DFT results

Formula  System  Functional  Remark  Log10 of the rate constant of the reaction from the adsorbed state in s⁻¹ (250 °C)
bare W(110)  reaction HfCp(NMe2)3 → Hf(C5H5)(NMe2)2* + NMe2* (HfCp(NMe2)3 = (cyclopentadienyl)tris(dimethylamido)hafnium) at a full inhibitor layer of C6H6 (bound by C6H6 → C6H5* + ½ H2; 2.7 per nm²), 1.48 nm² cell, gas at 10 Pa  transition-state theory on optB88-vdW//r2SCAN+rVV10  not checked against measurements; from a constrained structure, not a true saddle; the inhibitors move aside, over an unknown barrier; with estimated vibrations  -19.9
bare Ru(0001)  reaction [C4H9S]* + Hf(NO3)4 → NO3* + [C4H9S]Hf(NO3)3 at a full inhibitor layer of butanethiol (bound by BuSH → C4H9S* + ½ H2; 5.7 per nm²), 1.57 nm² cell, gas at 10 Pa  transition-state theory on rev-vdW-DF2//r2SCAN+rVV10  not checked against measurements; from a constrained structure, not a true saddle; the adsorbed precursor is ionized, so this holds only at about one per cell; with estimated vibrations  -31.1